Q: What does harmonic transition-state theory on RPBE//rev-vdW-DF2 give for bond scission in SiBrI3* yielding SiBrI2* + I* on hexagonal MoSi2(10-11) terminated by Si atoms (remark: the surface itself rearranges)?
A: The log10(k_rev/s⁻¹) at 300 °C, per site at unit coverages is 1.0.

Q: What does harmonic transition-state theory on RPBE//rev-vdW-DF2 give for the reaction Ru(EtCp)2* → Ru(cyclo[C(CH2CH2)CHCHCHCH])(EtCp)* + H* on Ru(10-11)?
A: The log10(k_rev/s⁻¹) at 300 °C, per site at unit coverages is -9.9 and the log10 of the reaction probability per gas-surface collision at 300 °C is -18.7.

Q: What does harmonic transition-state theory on optB88-vdW//rev-vdW-DF2 give for SiICH3(ads) → SiCH3(ads) + I(ads) on the Mo(110) surface (remark: the same calculation in rev-vdW-DF2 missed its lab check on barriers; no saddle, as the path falls straight to the products; a reactant or product has no intact minimum)?
A: The log10(k_rev/s⁻¹) at 300 °C, per site at unit coverages is -0.3.

Task: estimate the harmonic transition-state theory on r2SCAN+rVV10//rev-vdW-DF2 result for SiFN(CH3)2(a) → N(CH3)2(a) + SiF(a) on the Si-terminated (111) surface of TiSi2 with the C54 structure (remark: the same calculation in rev-vdW-DF2 missed its lab check on barriers; a lower minimum than the products' lies just after the saddle).
Answer: log10(k_rev/s⁻¹) at 300 °C, per site at unit coverages 9.6

Task: estimate the harmonic transition-state theory on optB88-vdW//rev-vdW-DF2 result for the reaction cyclo[CCHCHCHCH]* → CHCHCHCHC* on Ni/Si-terminated NiSi(010) (axes b < a < c) (remark: the same calculation in rev-vdW-DF2 missed its lab check on barriers; the surface itself rearranges).
Answer: log10 kb(300 °C) in s⁻¹, backward reaction -3.2

Q: What does harmonic transition-state theory on r2SCAN+rVV10//rev-vdW-DF2 give for the reaction Al(acac)(CH3)2* → Al(CH3)2* + acac* on Rh(111) (acac: acetylacetonate) (remark: the same calculation in rev-vdW-DF2 missed its lab check on barriers; the slab's lower magnetic state isn't used)?
A: The log10(k_rev/s⁻¹) at 300 °C, per site at unit coverages is 10.4 and the log10 of the reaction probability per gas-surface collision at 300 °C is 0.0.

Q: What does harmonic transition-state theory on optB88-vdW//rev-vdW-DF2 give for the cleavage of one O atom from adsorbed CH3CCHC(CH2)O to form CH3CCHCCH2* and O* on the Sc/Si termination of ScSi(010) (axes chosen so that c < a < b) (remark: the same calculation in rev-vdW-DF2 missed its lab check on barriers; the program warned about an electronic state)?
A: The log10(k_rev/s⁻¹) at 300 °C, per site at unit coverages is 0.3.

Task: estimate the harmonic transition-state theory on RPBE//rev-vdW-DF2 result for the reaction SiClI3* → SiI3* + Cl* on Si-terminated NbSi2(10-12) (remark: the path may rise further; only an estimate, as no saddle converged).
Answer: log10(k_rev/s⁻¹) at 300 °C, per site at unit coverages 1.3 and log10 of the reaction probability per gas-surface collision at 300 °C -9.5

Q: What does harmonic transition-state theory on rev-vdW-DF2 give for OSiO(ads) → SiO(ads) + O(ads) on Si-terminated TaSi2(10-12) (remark: this method missed its lab check on barriers; the surface itself rearranges)?
A: The log10(k_rev/s⁻¹) at 300 °C, per site at unit coverages is 5.7.

Q: What does harmonic transition-state theory on RPBE//rev-vdW-DF2 give for the reaction Cu(acac)2* + H* → Cu(acac)* + Hacac* on Al-terminated θ-CuAl2(001) (Hacac: acetylacetone (enol), acac: acetylacetonate) (remark: the surface itself rearranges; the barrier may be far too high, as the path may not begin at the reactant's lowest pose)?
A: The log10(k_rev/s⁻¹) at 300 °C, per site at unit coverages is -6.8.

Q: What does harmonic transition-state theory on rev-vdW-DF2 give for the surface reaction Al(N(CH3)2)2(ads) + Ti(CH3)Cl3(ads) → Al(N(CH3)2)2Cl(ads) + Ti(CH3)Cl2(ads) on Al-terminated γ-TiAl(110) (remark: this method missed its lab check on barriers; close to its periodic image, so may depend on the cell's size)?
A: The log10(k_rev/s⁻¹) at 300 °C, per site at unit coverages is 9.8.

Task: estimate the harmonic transition-state theory on optB88-vdW//rev-vdW-DF2 result for the surface reaction SiCl2I* → SiClI* + Cl* on the Ni-terminated δ-Ni2Si(100) surface (axes b < a < c) (remark: the same calculation in rev-vdW-DF2 missed its lab check on barriers; an adsorbate has partly split).
Answer: log10(k_rev/s⁻¹) at 300 °C, per site at unit coverages 8.0

Task: estimate the harmonic transition-state theory on r2SCAN+rVV10//rev-vdW-DF2 result for Mo(NH2)I3* decomposition to Mo(NH2)I2* + I* over Mo/N-terminated β-Mo2N(001) (remark: the same calculation in rev-vdW-DF2 missed its lab check on barriers; the program warned about an electronic state; may include the slab's own magnetism; further bonds break past the saddle).
Answer: log10(k_rev/s⁻¹) at 300 °C, per site at unit coverages 8.8

Q: What does harmonic transition-state theory on RPBE//rev-vdW-DF2 give for NH3(ads) → NH2(ads) + H(ads) on Al-terminated Al3Ta(110) (remark: a lower minimum than the products' lies just after the saddle)?
A: The log10(k_rev/s⁻¹) at 300 °C, per site at unit coverages is 1.4.

Task: estimate the harmonic transition-state theory on optB88-vdW//rev-vdW-DF2 result for the reaction Co(Cp)* → Co* + (Cp)* on Al/Co-terminated CoAl(110) (remark: the same calculation in rev-vdW-DF2 missed its lab check on barriers; the program warned about an electronic state; a much lower path may exist; DFT didn't follow the whole path).
Answer: log10(k_rev/s⁻¹) at 300 °C, per site at unit coverages 8.6